DFT results

With r²SCAN+rVV10, we obtain for the band of the Si-O stretch of OH bonded to Si (mixed with the motion of the slab's own bonds; bend of OH bonded to Si; the lower in wavenumber of 2 such; 2 modes per cell) at the reacting site after the step O-Hf(C5H5)2Cl* + H2O → O-Hf(C5H5)2(OH)* + HCl (earlier: HfCp2Cl2 binds at O-H and loses Cl as HCl) on (101) surface of α-cristobalite SiO2 with 4.9 Q³ silanols/nm² (cell area 1.6 nm²) (remark: such values missed their lab check in r2SCAN+rVV10; the product may have lower forms) an intensity-weighted band center in the harmonic approximation of 907 cm^-1.